{"compound": "the gas-phase reaction Ga(hfac) → Ga + hfac", "system": "hfac: hexafluoroacetylacetonato", "method": "CCSD(T)//PBE0-D3(BJ)", "remark": "not checked against measurements", "bond dissociation enthalpy at 298 K [kJ/mol]": 440.7}
{"compound": "Ru", "space_group": "P63/mmc", "system": "Mn on Ru's site at the coherent twin boundary on (10-11)", "method": "RPBE on r2SCAN geometries", "remark": "not checked against measurements", "segregation energy E_seg at the fault-plane site with the smaller atomic volume, negative if segregation is favourable [eV]": -0.236}